Ag1 Ca3 S8 Y3 (R-3m), neutral vacant Ca site (Va_Ca), 30-atom supercell, referenced to the pure elements | PET-OMat-S (machine-learned potential) | E_f 3.97 eV
Al1 S2 Sn1 (R-3m), neutral C in an interstitial position (Cᵢ), 28-atom supercell, referenced to the pure elements | r2SCAN+SOC (remark: doubtful: it includes the strain energy of another functional's geometry) | E_f 2.84 eV
Hf5 N8 Sc3 (R-3m), neutral Sc antisite on the Hf site (Sc_Hf) (site 2 of 3), 32-atom supercell, referenced to the pure elements | PBEsol | E_f -0.59 eV
Au3 Sr7 (P6₃mc), neutral vacant Sr site (Va_Sr) (site 2 of 3), 40-site supercell, μ_Sr at the Sr-rich limit | MACE-MPA-0 (machine-learned potential) | E_f 1.43 eV
ordered Ga₀.₅Al₀.₅BP₂ (Cm), neutral P antisite on the Ga site (P_Ga), 32-atom supercell, referenced to the pure elements | vdW-DF3-opt1 (remark: doubtful: it includes the strain energy of another functional's geometry) | E_f 1.86 eV
O5 Ta2 (Cmmm), neutral Au in an interstitial position (Auᵢ), 28-atom supercell, referenced to the pure elements | r²SCAN | E_f 3.58 eV
ordered W₀.₇₅Mo₀.₂₅N (Pmn2₁), neutral B in an interstitial position (Bᵢ), 32-atom supercell, referenced to the pure elements | PET-MAD-S 1.6 (machine-learned potential) | E_f 2.41 eV
Au3 Bi2 K1 Rb2 (R-3m), neutral vacant Au site (Va_Au), 32-atom supercell, referenced to the pure elements | PBEsol (remark: doubtful) | E_f 0.54 eV
MnPt14Pd (P4/mmm), neutral Pt vacancy (site 4 of 5), 32-atom cell, from the pure elements | PBEsol | E_f 1.33 eV
Ba1 Ga2 Ir1 Pt1 (P4/nmm), neutral Ga antisite on the Ir site (Ga_Ir), 30-atom supercell, referenced to the pure elements | HSE06 (remark: doubtful: it includes the strain energy of another functional's geometry) | E_f 0.90 eV
Ag1 Ba1 Cu1 Sb2 (P4/nmm), neutral vacant Sb site (Va_Sb) (5-fold site), 30-atom supercell, referenced to the pure elements | PBEsol | E_f 2.33 eV
Ge1 Pd1 Se4, neutral vacant Pd site (Va_Pd) in a sheet, 36-atom supercell, referenced to the pure elements | r²SCAN | E_f 4.57 eV
ordered Zr₀.₂₅Ti₀.₇₅Se₂, neutral vacant Se site (Va_Se) (next to 2 Ti and 1 Zr) in a sheet, 36-atom supercell, referenced to the pure elements | PET-OMat-S (machine-learned potential) | E_f 1.50 eV
Ag1 Au5 Ga1 (P4/mmm), neutral vacant Ag site (Va_Ag), 28-atom supercell, referenced to the pure elements | r2SCAN+SOC (remark: doubtful: it includes the strain energy of another functional's geometry) | E_f 0.67 eV
Rh1 Ru5 (R32), neutral C in an interstitial position (Cᵢ), 24-site supercell, μ_Ru at the Ru-rich limit | r²SCAN | E_f 1.98 eV
As1 Bi3 S3 (P2₁/m), neutral vacant Bi site (Va_Bi) (next to 1 As and 6 S), 28-atom supercell, referenced to the pure elements | SCAN (remark: doubtful: it includes the strain energy of another functional's geometry) | E_f 3.82 eV
Ga6 N8 Sn1 Zn1 (Pm), neutral Zn antisite on the Ga site (Zn_Ga) (site 5 of 6), 32-atom supercell, referenced to the pure elements | PBEsol | E_f 2.04 eV
Ag2 In1 La5 (I4/mcm), neutral native La interstitial (Laᵢ), 32-atom supercell, referenced to the pure elements | r²SCAN | E_f 1.00 eV
Cr4 Ta1 Ti1 (F-43m), neutral vacant Ti site (Va_Ti), 24-atom supercell, referenced to the pure elements | LAK (remark: doubtful: it includes the strain energy of another functional's geometry) | E_f 5.28 eV
P1 Ru1 Sb1 (Pmn2₁), neutral vacant Sb site (Va_Sb), 24-atom supercell, referenced to the pure elements | PBEsol | E_f 2.34 eV
In2 Zn1 (Fm-3m), neutral O in an interstitial position (Oᵢ), 24-site supercell, μ_Zn at the Zn-rich limit | HSE06 (remark: doubtful: it includes the strain energy of another functional's geometry) | E_f -1.07 eV
N1 Sc2 Ti1 Zn1 (P4/mmm), neutral Ti antisite on the Zn site (Ti_Zn), 30-atom supercell, referenced to the pure elements | MACE-MPA-0 (machine-learned potential) | E_f 1.28 eV
BaCa2ZnSe4 (Cmcm), neutral Ca-on-Zn antisite, 32-atom cell, from the pure elements | r²SCAN | E_f -1.45 eV
ordered Mg₀.₁₂₅Cd₀.₇₅Zn₀.₁₂₅Se (I-4m2), neutral Zn antisite on the Cd site (Zn_Cd), 32-atom supercell, referenced to the pure elements | MACE-MPA-0 (machine-learned potential) | E_f -0.07 eV